Computed values

At the PBEsol on HSE06 geometries level, a Hf dopant on a Ga site in zinc-blende GaP (charge 0, spin 1/2, about D2 symmetry, nucleus: P with 4 Ga at 2.35 to 2.36 Å, 5.97 Å from the atom with the most spin, mean of 4 alike) (remark: the isotropic part lacks core polarization; in a test radical the isotropic part was over 25% off the all-electron value) shows an A_iso(³¹P) of 7.08 MHz and a b(³¹P) (A∥ = a + 2b) of 0.77 MHz.
At the HSE06 level, a Ge dopant on a P site in ZB InP (charge 0, spin 1/2, about C1 symmetry, nucleus: P with 4 In at 2.55 to 2.57 Å, 4.25 Å from the atom with the most spin) (remark: sensitive to the k-mesh; the isotropic part lacks core polarization) shows an A_iso(³¹P) of 14.5 MHz and a b(³¹P) (A∥ = a + 2b) of 17.8 MHz.
At the r2SCAN on HSE06 geometries level, the Fe-P pair (Fe_Ga–P_N) in wurtzite GaN [P6₃mc] (charge +1, spin 2, about C3v symmetry, nucleus: P with 1 Fe at 2.22 Å and 3 Ga at 2.26 Å, part of the defect, 2.22 Å from the atom with the most spin) (remark: may be spin-contaminated; the isotropic part lacks core polarization) shows an A_iso(³¹P) of -3.27 MHz and a b(³¹P) (A∥ = a + 2b) of -19.5 MHz.